* orthorhombic CaHfO3: r2SCAN+rVV10 elongation of the equilibrium morphology 1.03, flatness of the equilibrium crystal shape 1.01, fractional area of the dominant set of symmetry-equivalent faces on the Wulff polyhedron 41 %, average surface energy γ_avg of the Wulff particle 1.653 J/m^2, ΔE_f (5 nm particle) -3.545 eV atom⁻¹, Wulff shape sphericity Ψ 0.94
* Y2Nb2C3 (#166): r2SCAN formation energy -0.54 eV atom⁻¹
* Li2BaBi2 (#139): r2SCAN+rVV10 average surface energy γ_avg of the Wulff particle 0.58 J/m^2, fractional area of the dominant set of symmetry-equivalent faces on the Wulff polyhedron 48 %, flatness of the equilibrium crystal shape 1.21, elongation of the equilibrium morphology 1, Wulff shape sphericity Ψ 0.94, ΔE_f (5 nm particle) -0.689 eV atom⁻¹
* LaCoSb2 (#129), compare: mixture: LDA calculated E_g (LDA) 0.00 eV